Computed values

| Crystal | System | Functional | Remark | Energy change on moving the solute from a substitutional site in bulk CuAl2 to the most stable segregation site [eV] |
|---|---|---|---|---|
| Mo-for-Al substitution at the (101)[010] symmetric tilt grain boundary in the θ phase CuAl2 | one solute atom per 0.92 nm² | r²SCAN | not checked against measurements; a lower structure of the clean boundary exists | -0.28 |